Calculated properties

When Lu incorporated on the Zr sublattice (LuZr) (next to 4 Hf, 4 Zn and 4 Zr) in HfZr4Zn3 in P4/mmm (1 in 16) is calculated with PET-OMat-S (machine-learned potential), the ΔE_sub is 0.17 eV.
We ran PET-MAD-S 1.6 (machine-learned potential) on Ga substituting for Sn in SnGe3O8 in P2/m (1 in 4) and found that its ΔE_sub is 0.31 eV.
When Co incorporated on the Ni sublattice (CoNi) (site 2 of 2) in TiNi4Al5 in P4/mmm (1 in 16) is calculated with DFT (PBEsol), the ΔE_sub is 0.23 eV.
We ran hybrid DFT (HSE06) on Ga incorporated on the Si sublattice (GaSi) (site 4 of 7) in ordered Sn0.1Ge0.2Si0.7 in Imm2 (1 in 35) (remark: doubtful: it includes the strain energy of another functional's geometry) and found that its ΔE_sub is 0.53 eV.
When Bi substituting for Ta in TaPd2 in Immm (1 in 9) is calculated with BEEF-vdW, the ΔE_sub is 1.62 eV.
When Ni incorporated on the Cu sublattice (NiCu) in Ti3CuAl2 in P2/m (1 in 4) is calculated with MACE-MPA-0 (machine-learned potential), the ΔE_sub is -0.49 eV.
We ran DFT (PBEsol) on Pd incorporated on the In sublattice (PdIn) in 3R-copper indium oxide (1 in 7) and found that its ΔE_sub is 3.32 eV.
When P incorporated on the As sublattice (PAs) (3-fold site) in Te3As4 in R-3m (1 in 16) is calculated with DFT (r2SCAN) (remark: doubtful: it includes the strain energy of another functional's geometry), the ΔE_sub is 0.35 eV.
When Cd incorporated on the Al sublattice (CdAl) in Sc2GaAlN4 in P2/m (1 in 4) is calculated with hybrid DFT (HSE06) (remark: doubtful: it includes the strain energy of another functional's geometry), the ΔE_sub is 6.23 eV.
When Ge incorporated on the Si sublattice (GeSi) (6-fold site) in Ti2MoC2Si in P3m1 (1 in 8) is calculated with SevenNet-l3i5 (machine-learned potential), the ΔE_sub is 0.05 eV.
We ran DFT (r2SCAN) on Pd incorporated on the Ge sublattice (PdGe) in chalcopyrite magnesium germanium diphosphide (1 in 10) and found that its ΔE_sub is 1.98 eV.
When Hf incorporated on the Y sublattice (HfY) (13-fold site) in Y6Co2Zn in Immm (1 in 24) is calculated with hybrid DFT (HSE06), the ΔE_sub is 0.31 eV.
When Mo incorporated on the vanadium sublattice (Mo_V) in VRu2Si in P4/mmm (1 in 8) is calculated with DFT (r2SCAN) (remark: doubtful), the ΔE_sub is 1.88 eV.
We ran r2SCAN+SOC on Cd incorporated on the Au sublattice (CdAu) in Zr2PdAu in P4/mmm (1 in 8) and found that its ΔE_sub is 1.06 eV.
We ran GAM on In substituting for Ag (site 1 of 3) in Ag5Cu2 in R-3m (1 in 20) (remark: doubtful) and found that its ΔE_sub is -0.26 eV.
We ran DFT (PBEsol) on vanadium incorporated on the Ta sublattice in TaNb3W3Mo in R3m (1 in 4) and found that its ΔE_sub is 0.16 eV.
We ran MACE-MPA-0 (machine-learned potential) on Co incorporated on the W sublattice (CoW) (6-fold site) in W2As3 in C2/m (1 in 12) and found that its ΔE_sub is 0.45 eV.
We ran PET-OMAD-S (machine-learned potential) on Sn substituting for Zn in LaAgZn2 in Fm-3m (1 in 16) and found that its ΔE_sub is -0.87 eV.
We ran r2SCAN+D3(BJ) on Cl substituting for S (site 2 of 4) in SnW2MoS8 in P-6m2 (1 in 24) and found that its ΔE_sub is 1.39 eV.
We ran hybrid DFT (HSE06) on Be incorporated on the Si sublattice (BeSi) in akimotoite (magnesium metasilicate) (1 in 14) and found that its ΔE_sub is 6.62 eV.
When Nb incorporated on the Zr sublattice (NbZr) (8-fold site) in Zr5Ge4 in P63/mcm (1 in 20) is calculated with DFT (PBEsol), the ΔE_sub is 0.38 eV.
When Bi incorporated on the Te sublattice (BiTe) (next to 6 Sn) in Sn4Ge2S3Te3 in Pm (1 in 6) is calculated with DFT (r2SCAN), the ΔE_sub is 1.03 eV.
When Ba substituting for Zr in ZrO2 in P42/nmc (1 in 16) is calculated with hybrid DFT (HSE06), the ΔE_sub is 7.00 eV.
We ran DFT (PBEsol) on Ag incorporated on the Mg sublattice (AgMg) (site 2 of 5) in Mg15Sb in P-6m2 (1 in 45) and found that its ΔE_sub is -0.38 eV.